HISS predicts that Sn_Ga near the a-Al2O3/a-InGaZnO4 interface (at a depth of 0.4 Å in amorphous InGaZnO4 from interface 2, 5-fold coordinated by O) (remark: one site in one model; shallow levels aren't counted) has an equilibrium charge state over the entire bandgap of amorphous InGaZnO4 of 1 e.